Simulation summary

Q: What does HSE06 give for Pd$_{5}$AgS (P4/mmm) (at the lattice parameters of Pd$_{5}$AgSe) (remark: doubtful)?
A: The DOS near E$_{F}$ (about ±0.2 eV) is 0.338 states/eV per atom.

Task: estimate the PBEsol result for CrCo$_{5}$ (P-62m) (remark: doubtful).
Answer: DOS near E$_{F}$ (about ±0.2 eV) 1.067 states/eV per atom, spin polarisation in the vicinity of the Fermi level -21.01 %, VRH shear modulus G 141.2 GPa, polycrystalline Young's modulus (Hill) 355.4 GPa, stiffness matrix element C11 432.9 GPa and stiffness matrix element C12 162.0 GPa

Task: estimate the optB88-vdW result for Ga$_{2}$PSb (P3m1) (-0.5% axial strain in the [1-100] direction).
Answer: DOS near E$_{F}$ (about ±0.2 eV) 0.041 states/eV per atom

Task: estimate the HSE06 result for CrB-type YSi (Cmcm) (biaxially strained by +3% in the (100) plane, cell otherwise fixed).
Answer: DOS near E$_{F}$ (about ±0.2 eV) 0.442 states/eV per atom, ⟨v$_{F}$⟩ 5.451 10⁵ m/s, strain energy E$_{s}$ 25.71 meV atom⁻¹ and average in-plane stress (σ$_{xx}$ + σ$_{yy}$)/2 (tensile > 0) 5.876 GPa

Task: estimate the N12 result for IrNi$_{4}$ (I4/m).
Answer: DOS near E$_{F}$ (about ±0.2 eV) 1.757 states/eV per atom, spin polarisation in the vicinity of the Fermi level 0.60 % and largest atomic spin magnetic moment 0.262 μB

Q: What does MS1 give for BaCu$_{2}$P$_{2}$ (I4/mmm)?
A: The DOS near E$_{F}$ (about ±0.2 eV) is 0.496 states/eV per atom.

Q: What does HISS+SOC give for TaTiN (P4/nmm)?
A: The DOS near E$_{F}$ (about ±0.2 eV) is 0.379 states/eV per atom.

Q: What does rVV10+SOC give for MgPdCuGa (F-43m)?
A: The DOS near E$_{F}$ (about ±0.2 eV) is 0.314 states/eV per atom, the ⟨v$_{F}$⟩ is 10.63 10⁵ m/s, the VRH shear modulus G is 27.90 GPa, the polycrystalline Young's modulus (Hill) is 76.67 GPa, the stiffness matrix element C11 is 113.9 GPa and the stiffness matrix element C12 is 94.80 GPa.

Q: What does r2SCAN give for VP (Cmcm)?
A: The DOS near E$_{F}$ (about ±0.2 eV) is 0.646 states/eV per atom and the ⟨v$_{F}$⟩ is 2.915 10⁵ m/s.

Q: What does N12 give for NbSTe (P3m1) (at the lattice parameters of VSTe)?
A: The DOS near E$_{F}$ (about ±0.2 eV) is 0.807 states/eV per atom.

Q: What does r2SCAN+rVV10 give for HfZr$_{2}$Ru$_{3}$ (P4/mmm) (-4.5% axial strain in the [001] direction)?
A: The DOS near E$_{F}$ (about ±0.2 eV) is 0.279 states/eV per atom.

Task: estimate the HISS result for Sr2FeAuP2 (P-6m2) (remark: not the ground state; doubtful: the run may have ended in a false, metastable or unconverged electronic or spin state).
Answer: DOS near E$_{F}$ (about ±0.2 eV) 0.268 states/eV per atom and spin polarisation in the vicinity of the Fermi level 12.07 %

Q: What does LAK give for tetragonal MoO$_{2}$?
A: The DOS near E$_{F}$ (about ±0.2 eV) is 0.200 states/eV per atom, the spin polarisation in the vicinity of the Fermi level is 100 % and the largest atomic spin magnetic moment is 1.912 μB.

Task: estimate the PBEsol result for Ba$_{5}$In (P4/mmm) (ε$_{biax}$ = -1.2% in the (100) plane).
Answer: DOS near E$_{F}$ (about ±0.2 eV) 1.504 states/eV per atom, strain energy E$_{s}$ 1.219 meV atom⁻¹ and average in-plane stress (σ$_{xx}$ + σ$_{yy}$)/2 (tensile > 0) -0.304 GPa

Task: estimate the vdW-DF-C09 result for MnPd$_{5}$ (Cmmm).
Answer: DOS near E$_{F}$ (about ±0.2 eV) 1.149 states/eV per atom, spin polarisation in the vicinity of the Fermi level 8.93 % and largest atomic spin magnetic moment 3.843 μB

Q: What does PBEsol give for Au5In (P4/mmm)?
A: The DOS near E$_{F}$ (about ±0.2 eV) is 0.340 states/eV per atom, the free-carrier plasma energy averaged over all directions is 7.447 eV, the intraband plasma frequency ω$_{p}$ (E ∥ ab) is 7.733 eV, the Drude plasma energy ħω_p along the c axis is 6.841 eV, the orientation-averaged ρλ product is 9.875 10⁻¹⁶ Ω m² and the ρ$_{0λ}$ within the basal plane is 9.339 10⁻¹⁶ Ω m².

Task: estimate the r2SCAN+rVV10 result for CrNi$_{4}$ (I4/m).
Answer: DOS near E$_{F}$ (about ±0.2 eV) 1.176 states/eV per atom

Q: What does optB88-vdW give for Ti$_{2}$Ag (I4/mmm)?
A: The DOS near E$_{F}$ (about ±0.2 eV) is 0.820 states/eV per atom and the ⟨v$_{F}$⟩ is 3.042 10⁵ m/s.

Q: What does revTPSS give for ZrRuZn (P-62m)?
A: The DOS near E$_{F}$ (about ±0.2 eV) is 0.686 states/eV per atom.

Task: estimate the v2-sregTM result for GaIn3As4 (P-3m1) (remark: doubtful).
Answer: DOS near E$_{F}$ (about ±0.2 eV) 0.380 states/eV per atom

Task: estimate the r2SCAN result for Ga$_{3}$NPAs (P3m1) (P = 10 GPa).
Answer: DOS near E$_{F}$ (about ±0.2 eV) 0.061 states/eV per atom

Q: What does PBEsol give for MgNb2Ir3 (P4/mmm)?
A: The DOS near E$_{F}$ (about ±0.2 eV) is 0.792 states/eV per atom, the VRH shear modulus G is 91.10 GPa, the polycrystalline Young's modulus (Hill) is 238.4 GPa, the stiffness matrix element C11 is 315.5 GPa, the stiffness matrix element C12 is 154.8 GPa and the stiffness matrix element C13 is 162.4 GPa.

Q: What does r2SCAN give for ScNi$_{4}$Zn (F-43m)?
A: The DOS near E$_{F}$ (about ±0.2 eV) is 0.595 states/eV per atom, the free-carrier plasma energy averaged over all directions is 4.041 eV and the orientation-averaged ρλ product is 11.68 10⁻¹⁶ Ω m².

Q: What does r2SCAN give for Mg$_{2}$YPt$_{2}$ (I4/mmm)?
A: The DOS near E$_{F}$ (about ±0.2 eV) is 0.470 states/eV per atom.